formula, symmetry, case, method, remark, density of states N(E) averaged over approximately EF ± 0.2 eV [states/eV per atom]
PtTiSe4, No. 10, at the lattice parameters of TiPtS4, vdW-DF-C09, doubtful, 0.263